Pt<sub>4</sub>GeSi<sub>3</sub> (Pm, monoclinic)
functional: GGA-PBE
remark: doubtful: it includes the strain energy of another functional's geometry
formation energy from the elements: -0.58 eV atom⁻¹

HfZr<sub>2</sub>N<sub>3</sub> (P-3m1, trigonal)
functional: optB88-vdW
remark: doubtful: it includes the strain energy of another functional's geometry
formation energy from the elements: -2.17 eV atom⁻¹

GeSiCSn (P3m1)
functional: GGA-PBEsol
formation energy from the elements: 0.39 eV atom⁻¹

Ag<sub>2</sub>H<sub>2</sub>OSe (Pm, monoclinic)
functional: GGA-PBEsol
formation energy from the elements: -0.23 eV atom⁻¹